Calculated properties

* anatase (titanium dioxide), Ni_Ti defect, charge +1, spin 1/2, about Cs symmetry, nucleus: Ni with 6 O at 1.84 to 1.88 Å, part of the defect, 1.84 Å from the atom with the most spin: r2SCAN on HSE06 geometries (remark: transition-metal guests' couplings missed their lab check; a lower, rearranged state exists) ⁶¹Ni isotropic hyperfine coupling constant a_iso 18.8 MHz, ⁶¹Ni anisotropic hyperfine coupling (A∥ − A_iso)/2 4.45 MHz
* hexagonal lanthanum oxide, Ni_La defect, charge -1, spin 1, about C3v symmetry, nucleus: Ni with 4 O at 2.00 to 2.03 Å, part of the defect and with the most spin: PBEsol on HSE06 geometries (remark: transition-metal guests' couplings missed their lab check; much of the isotropic part may be the PAW potential's error; the orbital term is left out, and may be large) ⁶¹Ni isotropic hyperfine coupling constant a_iso 31.2 MHz